RbMnBr3 (P6_3/mmc, No. 194) by r²SCAN+U → E_AFM − EFM at the same geometry -22.5 meV per magnetic atom, change in E_AFM − EFM per 1% volume expansion 0.92 meV per magnetic atom, local moment size ratio mFM/m_AFM 1.00, relative volume excess of the ferromagnetic state over the antiparallel spin state 0.58 %
NiFeF6 (P-1) by r²SCAN+U → E_AFM − EFM at the same geometry -34.9 meV per magnetic atom, change in E_AFM − EFM per 1% volume expansion 0.02 meV per magnetic atom, relative volume excess of the ferromagnetic state over the antiparallel spin state 0.02 %, local moment size ratio mFM/m_AFM 1.01
CrBrCl (Pmn2_1, No. 31) by r²SCAN+rVV10 → E_AFM − EFM at the same geometry -4.8 meV per magnetic atom, change in E_AFM − EFM per 1% volume expansion 0.59 meV per magnetic atom, relative volume excess of the ferromagnetic state over the antiparallel spin state 0.55 %, local moment size ratio mFM/m_AFM 1.01, absolute change in the FM–AFM energy difference for a 1% volume increase 0.59 meV per magnetic atom, absolute volumetric strain at which the two magnetic states would have equal energy 2.8 %
CaFeO3 (Pnma, No. 62) by r²SCAN+U → E_AFM − EFM at the same geometry 17.2 meV per magnetic atom, change in E_AFM − EFM per 1% volume expansion 0.29 meV per magnetic atom, relative volume excess of the ferromagnetic state over the antiparallel spin state 0.05 %, local moment size ratio mFM/m_AFM 1.01, absolute change in the FM–AFM energy difference for a 1% volume increase 0.29 meV per magnetic atom, absolute volumetric strain at which the two magnetic states would have equal energy 50.0 %
NaVSi2O6 (C2/c) by r²SCAN+U → E_AFM − EFM at the same geometry -9.6 meV per magnetic atom, change in E_AFM − EFM per 1% volume expansion 2.19 meV per magnetic atom, local moment size ratio mFM/m_AFM 1.01, relative volume excess of the ferromagnetic state over the antiparallel spin state 0.26 %, absolute change in the FM–AFM energy difference for a 1% volume increase 2.19 meV per magnetic atom, absolute volumetric strain at which the two magnetic states would have equal energy 3.2 %
inverse Heusler Fe2RhSi by PBE → E_AFM − EFM at the same geometry 112.4 meV per magnetic atom, change in E_AFM − EFM per 1% volume expansion 1.36 meV per magnetic atom, relative volume excess of the ferromagnetic state over the antiparallel spin state 0.41 %, local moment size ratio mFM/m_AFM 1.16
CoFe2SnO6 (R3, No. 146) by r²SCAN+U → E_AFM − EFM at the same geometry -123.7 meV per magnetic atom, change in E_AFM − EFM per 1% volume expansion 3.91 meV per magnetic atom, relative volume excess of the ferromagnetic state over the antiparallel spin state 0.87 %, local moment size ratio mFM/m_AFM 1.02
NiCrF6 (R-3) by r²SCAN+U → E_AFM − EFM at the same geometry -14.4 meV per magnetic atom, change in E_AFM − EFM per 1% volume expansion 1.28 meV per magnetic atom, relative volume excess of the ferromagnetic state over the antiparallel spin state 1.30 %, local moment size ratio mFM/m_AFM 1.01, absolute change in the FM–AFM energy difference for a 1% volume increase 1.28 meV per magnetic atom, absolute volumetric strain at which the two magnetic states would have equal energy 10.8 %
Cs2MnBr5 (P4/mmm) by r²SCAN+U → E_AFM − EFM at the same geometry -37.1 meV per magnetic atom, change in E_AFM − EFM per 1% volume expansion -0.33 meV per magnetic atom, relative volume excess of the ferromagnetic state over the antiparallel spin state -0.16 %, local moment size ratio mFM/m_AFM 1.01
CsCoCrCl6 (F-43m) by r²SCAN+U → E_AFM − EFM at the same geometry 19.4 meV per magnetic atom, change in E_AFM − EFM per 1% volume expansion -0.42 meV per magnetic atom, relative volume excess of the ferromagnetic state over the antiparallel spin state -0.13 %, local moment size ratio mFM/m_AFM 1.01
Li2FeCrO4 (C2/m, No. 12) by r²SCAN+U → E_AFM − EFM at the same geometry -47.1 meV per magnetic atom, change in E_AFM − EFM per 1% volume expansion 1.68 meV per magnetic atom, local moment size ratio mFM/m_AFM 1.01, relative volume excess of the ferromagnetic state over the antiparallel spin state 0.57 %, relative decrease in the AFM stabilization energy for a 1% volume expansion 3.6 %, energy difference EFM − E_AFM at the same geometry 47 meV per magnetic atom
CoTcF6 (R-3) by r²SCAN+U → E_AFM − EFM at the same geometry -28.1 meV per magnetic atom, change in E_AFM − EFM per 1% volume expansion 1.67 meV per magnetic atom, relative volume excess of the ferromagnetic state over the antiparallel spin state 2.22 %, local moment size ratio mFM/m_AFM 1.01, absolute change in the FM–AFM energy difference for a 1% volume increase 1.67 meV per magnetic atom, absolute volumetric strain at which the two magnetic states would have equal energy 16.7 %